Titanium on the yttrium site in cubic Y2O3 in Ia-3, no. 206 (Y site, CN = 6 (O), d_avg = 2.28 Å, M = 1 μB (q = +2), 0 μB (q = +1), metastable at q = +1) was studied in r2SCAN (remark: one charge would lose its carrier to a band; the host itself traps this carrier about as well; this method missed its lab check), where its trap level E_t − E_v (+2/+1) equals -0.29 eV and its trap depth E_c − E_t (+2/+1) equals 4.96 eV.

a parallel GaSe bilayer in AbbA AbbA stacking (compressed along the stacking direction at 4 GPa, stacking written bottom first, anions in caps) was studied in LDA (remark: not checked against measurements), where its ΔH vs. AbbA BccB stacking (energy at zero pressure) equals 260.52 meV per unit cell and its interlayer distance between facing atomic planes equals 3.349 angstrom.

The reaction AsH2* → AsH* + H* (decomposition of an adsorbed fragment; the group's H moves to a surface As atom that is three or more bonds from its site) at two bonded surface atoms (In-AsH2 and As-H) on otherwise bare InAs(110) (surface supercell of 1.57 nm²) was studied in HSE06-D3(BJ)//r2SCAN+rVV10 (remark: r2SCAN+rVV10 missed its lab check on barriers; a higher saddle may lie on the way; the surface rearranged as it relaxed), where its ΔE‡ equals 1.24 eV and its reverse barrier height E_b,rev equals 0.35 eV.

gaseous TiCl3(acac) (name: (acetylacetonato)trichlorotitanium) was studied in binary-encounter-Bethe (BEB) theory on G0W0 levels//ωB97X-D3(BJ) (remark: not checked against measurements), where its ionization rate constant K_iz for Maxwellian electrons at T_e = 2 eV equals 6.1e-16 m³/s, its ionization rate constant K_iz for Maxwellian electrons at T_e = 3 eV equals 5.5e-15 m³/s, its ionization rate constant K_iz for Maxwellian electrons at T_e = 5 eV equals 3.7e-14 m³/s and its ionization rate constant K_iz for Maxwellian electrons at T_e = 10 eV equals 2e-13 m³/s.

Within r2SCAN+rVV10, the etch step (*Ge)(*Si)(*SiF)GeF + HF(g) → (*Ge)(*SiF)GeF2 + *SiH (HF breaking the Ge-Si back bond) on Si0.5Ge0.5(100)-(2×1), with one F on each dimer atom (at the Ge that starts bonded to F at 1.75, Si at 2.40, Si at 2.47 and Ge at 2.44 Å, whose 2.40 Å bond breaks, 1.22 nm² cell) (remark: its k-points omit Γ, so the gap may be too wide; one random arrangement of the alloy) is found to have a calculated E_gap (thin slab, incl. surface states, before reaction) of 1.41 eV, a calculated electronic gap of the thin slab model at the TS geometry, counting surface states of 1.31 eV and a calculated bandgap of the thin slab with surface states in the adsorbed-product configuration of 1.52 eV.

Within r2SCAN, an O atom (bonded to 2 In and 3 Zn; 3.96 Å from the defect) at an O vacancy (charge 0; the missing O was bonded to 2 In and 1 Zn; nearest metals Zn at 1.6 Å, In at 1.7 Å, In at 1.8 Å, In at 3.3 Å and Zn at 3.6 Å) in non-crystalline In-Zn oxide of metal composition In:Zn = 1:2 (remark: not checked against measurements; a learned potential made the glass; with the core hole its sign may differ) is found to have an O 1s binding energy shift in the initial-state approximation, relative to the O mean in the pristine film of -0.10 eV and an initial-state O 1s core-level binding energy shift relative to the same atom in the defect-free structure of 0.01 eV.

A defect pair of germanium at a substitutional site and oxygen at a substitutional site in diamond (C) (Cs-symmetric defect, net charge 0) was studied in HSE06 at r2SCAN's lattice, where its average distance between the defect O atom and 2 neighboring C atoms equals 1.401 angstrom.

heavily silicon-doped AlAs (F-43m, 1.4×10²¹ dopant atoms/cm³ on 6.25% of the aluminum sites) (neutral dopants in a periodic supercell, undoped r2SCAN lattice parameters) was studied in r2SCAN (remark: not checked against measurements), where its mean lattice strain Δa/a on cell relaxation equals -0.208 %, its dopant lattice expansion coefficient β = (Δa/a)/N equals -1.52 Å³ and its calculated strain-induced band-gap shift (dopant lattice strain only) equals -0.009 eV.

Within r2SCAN molecular dynamics, the recoil ejection of SiF(NH2) from the surface of β-Si3N4 (0001) face with 6.0 NH2 and 6.0 NH per nm², with HF then added at 0.7 per nm² (13.35 eV recoil of SiF(NH2) as a whole along the outward surface normal, 2 Si-N bonds to the surface, Si 1.57 Å below the highest atom, 1.50 nm² cell, 0 K, single trajectory, departing fragment = kicked atoms plus any ligands still attached, minus any atoms that broke away) (remark: may be off, as the trajectory didn't conserve energy well) is found to have a m_sph of the departing fragment at t = 8.34 fs of 0.00 μ_B, a m_sph of the departing fragment at t = 17.97 fs of 0.00 μ_B, a m_sph of the departing fragment at t = 30.47 fs of 0.00 μ_B, a m_sph of the departing fragment at t = 49.58 fs of 0.00 μ_B, a m_sph of the departing fragment at t = 79.58 fs of 0.00 μ_B and a m_sph of the departing fragment at t = 126.02 fs of 0.00 μ_B.

Within optB88-vdW//rev-vdW-DF2, the reaction Si3H8* + I* → SiH3SiH2SiH2* + HI* on Si-terminated Mo3Si(110) precovered with 5.9 I per nm² (1.35 nm² cell) (remark: not checked against measurements; it may split as it lands) is found to have a surface reaction energy ΔE, each adsorbate in its own cell of 0.46 eV.

Within HSE06, a defect pair of germanium at a substitutional site and chlorine at an interstitial site in c-Si (net magnetization 0 μB (q = +1), 1 μB (q = 0)) (remark: the pair isn't bound at some charges; depends on the cell's size; such values missed their lab check) is found to have a lattice relaxation energy in charge state +1, starting from the relaxed structure of charge state 0 of 0.09 eV, a Huang-Rhys parameter for charge state +1, from the relaxed geometry of charge state 0 of 3.8, an energy of the effective phonon mode at charge +1, 1D configuration coordinate for the +1/0 transition of 24 meV, a lattice relaxation energy in charge state 0, starting from the relaxed structure of charge state +1 of 0.02 eV, a Huang-Rhys parameter for charge state 0, from the relaxed geometry of charge state +1 of 2.0 and an energy of the effective phonon mode at charge 0, 1D configuration coordinate for the +1/0 transition of 11 meV.

Within DD-r2SCAN, Mn on Ga's site next to a vacancy of N in wurtzite GaN in P63mc (net spin 3 μB at charge +2 and 4 μB at charge +1) (remark: such values missed their lab check) is found to have an E_em for electron capture at q = +2 (vertical, if radiative) of 2.16 eV, an E_opt (vertical), electron photoionization to the conduction band from charge +1 of 3.54 eV, a vertical emission energy for radiative capture of a hole by the defect in charge state +1 of 0.15 eV and an E_opt (vertical), hole photoionization to the valence band from charge +2 of 1.53 eV.

A defect pair of scandium on the aluminum site and a nitrogen vacancy in wurtzite AlN (charge -1, spin 1, about Cs symmetry, nucleus: Al with 4 N at 1.86 to 1.90 Å, 5.3 Å from the atom with the most spin, mean of 2 alike) was studied in DD-PBE0 on HSE06 geometries, where its ²⁷Al C_Q equals 2.25 MHz and its Voronoi spin population of the atom equals 0.010 electrons.

Within LAK on r2SCAN geometries, an In atom (bonded to 5 O; 2.91 Å from the defect) at an O vacancy holding one H (charge +1; as H on metal; the missing O was bonded to 2 In and 2 Ga; nearest metals Ga at 2.1 Å, In at 2.2 Å, Ga at 2.4 Å, In at 2.9 Å and In at 3.4 Å) in non-crystalline In-Ga oxide of metal composition In:Ga = 1:1 (remark: such values missed their lab check, which had only other elements; a learned potential made the glass; the structure isn't a minimum in HSE06; the sign means little, as η is near 1) is found to have a ¹¹⁵In C_Q of -213 MHz.

Carbon at an interstitial site in orthorhombic Sb2Se3 (atoms exchanged with reservoirs of the pure elements) was studied in rev-vdW-DF2 with HSE06 band edges (remark: a lower state may be missing; not checked against measurements), where its defect formation energy E^f for a mid-gap Fermi level equals 3.14 eV and its thermodynamically stable charge state at E_F = E_VBM + E_g/2 equals -2 e.

A Zn atom (bonded to 4 O; 3.50 Å from the defect) at interstitial H (charge -1; as a hydroxyl; nearest metals Ga at 2.5 Å, In at 2.7 Å, In at 3.0 Å, Ga at 3.1 Å and Zn at 3.1 Å) in amorphous 1:2:1 indium-gallium-zinc oxide was studied in HSE06 on r2SCAN geometries (remark: such values missed their lab check; a learned potential made the glass; it may ionize in a larger cell; metals trap two of the electrons, and in HSE06 such forms are almost never as stable as charge +1), where its ⁶⁷Zn NMR quadrupolar coupling parameter C_Q equals 30.9 MHz.

A defect pair of carbon on the oxygen site and germanium on the aluminum site in corundum (Al2O3) (charge +1, spin 1, about C1 symmetry, nucleus: O with 4 Al at 1.86 to 2.04 Å, 2.57 Å from the atom with the most spin) was studied in HSE06, where its isotropic hyperfine parameter a for ¹⁷O equals -17.6 MHz, its ¹⁷O anisotropic hfi parameter (A∥ − a)/2 equals -6.27 MHz, its e²qQ/h for ¹⁷O equals 2.66 MHz, its η_Q equals 0.25, its Voronoi spin population of the atom equals 0.074 electrons and its l = 0 projected spin population in the atom's PAW sphere equals 0.005 electrons.

Within HSE06 ΔSCF on r2SCAN geometries, an O atom (neighbours Zn at 1.98 Å (which has 4 O), Zn at 2.00 Å (5 O), Zn at 2.08 Å (4 O), In at 2.18 Å (5 O); 2.71 Å from the defect) at an O vacancy (charge +2; the missing O was bonded to 2 In and 1 Zn; nearest metals Zn at 2.3 Å, In at 2.3 Å, In at 2.8 Å, In at 3.1 Å and In at 3.2 Å) in amorphous 2:1:3 indium-gallium-zinc oxide (remark: not checked against measurements; a learned potential made the glass; without the cell's charged background, about 0.2 eV higher per unit of positive charge) is found to have a core-electron binding energy shift ΔCEBE of O 1s from the O mean in the defect-free film of -0.18 eV.

Within B3LYP-D4/C-PCM, In-As bond breaking by OH⁻(aq) in InAs modeled as an In(OH)2(H2O)-AsH2 cluster (2 extra explicit H2O, [etchant] = 1 M, hydrolysis pathway) (remark: this method missed its lab check; the metal has fewer neighbors than in many solids, so may react far more easily than its film; the metal may hold too few waters; ωB97M-V's barriers on metals are below measured ones) is found to have a ΔG(lower → upper point) at T = 25 °C using the barrier-determining pair from ωB97M-V of 130.3 kJ/mol.

Within transition-state theory on HSE06-D3(BJ)//r2SCAN+rVV10 with a ωB97M-V cluster correction, the etch step (*O)SiF3 + F(g) → *O• + SiF4(g) (F• breaking the last Si-O back bond, from the Si side; once the site has reacted with 1 HF) on α-quartz SiO2(0001) surface with a coverage of 9.7 F per nm² (cell area 1.44 nm²) (remark: r2SCAN+rVV10 missed its lab check on barriers; semilocal DFT tends to lower or remove radicals' barriers) is found to have a lg(r/s⁻¹) per free surface site at 25 °C, starting from the gas at a pressure of 1 Torr of -4.4, a lg(r/s⁻¹) per free surface site at 250 °C, starting from the gas at a pressure of 1 Torr of -0.8 and a lg(r/s⁻¹) per free surface site at 600 °C, starting from the gas at a pressure of 1 Torr of 1.2.

Within RPBE//r2SCAN+rVV10, the removal of one surface atom as GeCl(g) on partially Cl-substituted Ge(110):H (one H per top Ge atom, 6.6 H nm⁻² exchanged for Cl) (cell area 1.36 nm²) (remark: not checked against measurements; an upper bound) is found to have a ΔE_removal at the most favorable site found, with any ligands drawn from the surface of 2.35 eV.

Within rev-vdW-DF2, Al-terminated NiAl(100) with one Al atom in the surface plane replaced by Mo (remark: this method missed its lab check on pure metals; the clean slab may be magnetic) is found to have an energy to replace one aluminum atom with molybdenum using the elemental solids as reservoirs of 2.07 eV.

An O atom (bonded to 2 Si at 1.59 to 1.72 Å with an angle of 149°; 2.3 Å from the defect's centre; 1.4 Å into the amorphous SiO2 from the Si/SiO2 interface at the channel's lower face) at interstitial H (charge -1; 2.5 Å into the amorphous SiO2 from the SiO2/Hf0.5Zr0.5O2 interface nearest the channel's lower face) in a stack of Hf0.5Zr0.5O2/SiO2 bilayer on (001) silicon was studied in PBEsol ΔSCF on HSE06 geometries (remark: atoms' shifts narrowly missed their lab check; one small model of the interface; atoms move off their sites), where its O 1s BE shift vs. the same atom without the defect equals -1.71 eV, its initial-state contribution to the O 1s core-level shift relative to the same atom without the defect equals -1.21 eV and its O 1s chemical shift due to final-state effects, relative to the same atom in the defect-free system equals -0.50 eV.

Within PBEsol on HSE06 geometries, technetium on the hafnium site in monoclinic HfO2 (charge +1, spin 1, about C1 symmetry, nucleus: Tc with 7 O at 1.93 to 2.15 Å, part of the defect and with the most spin) is found to have a Voronoi spin population of the atom of 1.452 electrons.

A defect pair of arsenic on the silicon site and scandium on the silicon site in 4H-SiC (hk configuration on Si sites, total magnetic moment 1 μ_B for q = +1 and 0 μ_B for q = 0) was studied in r2SCAN (remark: one charge would lose its carrier to a band; such values missed their lab check), where its full width at half maximum of the emission band at 0 K for electron capture at charge +1 equals 0.37 eV.

Platinum diffusing by the vacancy mechanism in cubic AlRh in Pm-3m, no. 221 (substituting for Al, as a complex with a vacant Al site) was studied in optB86b-vdW on r2SCAN geometries (remark: not checked against measurements; an upper bound; activation energies built on it missed their lab check), where its E_m (3D) equals 2.35 eV and its E_saddle,max (solute hops) − E_min (solute–vacancy pair) equals 1.38 eV.

Within transition-state theory on RPBE//r2SCAN+rVV10, the etch step *Ta + *OH + HF(g) + HF(g) → *Ta-F + HF(g) + H2O(g) (HF turning OH into H2O, with a second HF as the proton's relay) on amorphous Ta2O5 with 4.7 OH per nm² (at a site with one Ta that starts bonded to O at 1.88, O at 1.89, O at 1.90, O at 1.91 and O at 2.05 Å, 1.27 nm² cell) (remark: not checked against measurements; a barrierless path may exist; a higher saddle may lie on the way; a lower path may exist; one patch of a glass that a learned potential made; the surface is metastable, as it has a lower form) is found to have a log10 of the rate constant in s⁻¹ for reaction from the adsorbed state at 25 °C of 2.9, a log10 of the rate constant in s⁻¹ for reaction from the adsorbed state at 250 °C of 7.3 and a log10 of the rate constant in s⁻¹ for reaction from the adsorbed state at 600 °C of 9.6.

Within HSE06, Ga vacancy (V_Ga) near the heterojunction of pseudomorphic Al0.5Ga0.5N with GaN(0001) (1.0 Å into GaN from interface 1, Ga-face GaN (0001) / Al0.5Ga0.5N, 4-fold N coordination) (remark: one site in one model; a metastable level; the defect moves or rebonds away from this site; a broken-symmetry spin state; this method missed its lab check; includes rebonding) is found to have an optical (vertical) defect level for charge +2 → +1, referenced to the valence band edge of GaN of 2.00 eV, a reorganization energy in the final charge state, q = +2 → +1 of 1.15 eV and an offset ΔQ of the potential energy minima in the configuration coordinate diagram, +2/+1 of 11.9 amu^½ Å.

Nickel diffusing by the vacancy mechanism in cubic AlIr in Pm-3m, no. 221 (substituting for Al, as a complex with a vacant Al site) was studied in optB86b-vdW on r2SCAN geometries (remark: not checked against measurements; may not be converged with the cell's size), where its binding energy of the solute–vacancy pair (positive values mean binding) equals -0.29 eV.

Within LAK on r2SCAN geometries, a Zn atom (bonded to 4 O; 3.86 Å from the defect) at an O vacancy (charge 0; the missing O was bonded to 2 In and 1 Zn; nearest metals Zn at 1.2 Å, In at 1.9 Å, In at 2.1 Å, Zn at 3.2 Å and Zn at 3.4 Å) in non-crystalline In-Zn oxide of metal composition In:Zn = 1:3 (remark: such values missed their lab check; a learned potential made the glass) is found to have a ⁶⁷Zn NMR quadrupolar coupling parameter C_Q of -22.0 MHz.

the product complex (PC) for Ir(NH2)F5 + NH3 → Ir(NH2)2F4 + HF (protolysis, gas phase) (quartet state) was studied in r2SCAN-D4//ωB97X-D3(BJ) (remark: not checked against measurements; strong spin-orbit coupling is left out), where its relative enthalpy at 298 K (vs. separated reactants) equals -88.7 kJ/mol.

Within PBEsol, Hf0.5Zr0.5O2:Sn (Pca2₁, Sn on 6.25% of cation sites) (Hf15Zr15Sn2O64 SQS supercell, one configuration, matched to the polar phase's (111) plane at +2% biaxial strain, own lowest-energy orientation) (remark: not checked against measurements) is found to have a ΔE relative to the polar Pca2_1 film of 0.0 meV per formula unit.